Computed values

Compound & Space group & Theory & Result \\
\hline
Ti$_{4}$GeBi$_{2}$ & I4/mcm, No. 140 & r2SCAN & average Ti Bader charge 1.02 e; average Ge Bader charge -1.64 e; average Bi Bader charge -1.22 e \\
Cs3Ba(AsO4)2 & C2/m & r2SCAN & average Cs Bader charge 0.87 e; average Ba Bader charge 1.67 e; average As Bader charge 2.76 e; average O Bader charge -1.23 e \\
BaZn$_{2}$ & Imma, No. 74 & r2SCAN & average Ba Bader charge 1.09 e; average Zn Bader charge -0.55 e \\
Ta$_{3}$InC$_{2}$ & P6$_{3}$/mmc, No. 194 & r2SCAN & average Ta Bader charge 1.46 e; average In Bader charge -0.41 e; average C Bader charge -1.99 e \\
BaSi$_{3}$ & P6$_{3}$/mmc, No. 194 & r2SCAN & average Ba Bader charge 1.25 e; average Si Bader charge -0.42 e \\
ThAu$_{2}$ & P6/mmm, No. 191 & r2SCAN & average Th Bader charge 1.84 e; average Au Bader charge -0.92 e \\
C$_{12}$H$_{8}$MnN$_{4}$S$_{2}$ & C2/c, No. 15 & r2SCAN+rVV10 & average Mn Bader charge 1.49 e; average C Bader charge 0.26 e; average N Bader charge -1.42 e; average H Bader charge 0.09 e; average S Bader charge 0.16 e \\
Ca$_{6}$PdPt$_{5}$ & Cmmm, No. 65 & r2SCAN & average Ca Bader charge 1.36 e; average Pd Bader charge -1.01 e; average Pt Bader charge -1.43 e \\
MgFe$_{2}$Cr$_{3}$O$_{8}$ & Cm, No. 8 & r2SCAN+U & average Mg Bader charge 1.75 e; average Fe Bader charge 1.68 e; average Cr Bader charge 1.85 e; average O Bader charge -1.33 e \\
RaCeO$_{3}$ & Imma, No. 74 & r2SCAN & average Ra Bader charge 1.61 e; average Ce Bader charge 2.31 e; average O Bader charge -1.31 e \\
Nb2W & I4/mmm & r2SCAN & average Nb Bader charge 0.39 e; average W Bader charge -0.78 e \\
CoNi2Zn4 & I4/mmm & r2SCAN & average Co Bader charge -0.21 e; average Ni Bader charge -0.28 e; average Zn Bader charge 0.19 e \\
Na3Ni2OsO6 & C2/m & r2SCAN+U & average Na Bader charge 0.87 e; average Ni Bader charge 1.28 e; average Os Bader charge 2.28 e; average O Bader charge -1.24 e \\
Sr2Rh5InB2 & P4/mbm & r2SCAN & average Sr Bader charge 1.27 e; average Rh Bader charge -0.54 e; average In Bader charge 0.30 e; average B Bader charge -0.08 e \\
CrRh7 & Fm-3m & r2SCAN & average Cr Bader charge 1.04 e; average Rh Bader charge -0.15 e \\
La$_{2}$IrGa$_{7}$ & P$\bar{4}$m2, No. 115 & r2SCAN & average La Bader charge 1.48 e; average Ir Bader charge -1.37 e; average Ga Bader charge -0.23 e \\